First-principles data

The neutral O vacancy in rhombohedral perovskite lanthanum cobaltite (40-atom host supercell) was studied in GGA-PBEsol (remark: doubtful: the moment doesn't fit the electron count, so bands are partly filled on this k-mesh), where its density of states within about 0.4 eV of the Fermi energy equals 0.679 states/eV per atom, its spin polarisation of the electronic states near the Fermi level equals -43.75 %, its total spin moment per cell equals 7.877 μ_B and its highest spin moment of any atom equals 1.042 μ_B.
Within vdW-DF-C09, Nb₂CrFe₂Ru (space group C2/m) is found to have a density of states within about 0.4 eV of the Fermi energy of 1.221 states/eV per atom, a spin polarisation of the electronic states near the Fermi level of -8.16 % and a highest spin moment of any atom of 0.689 μ_B.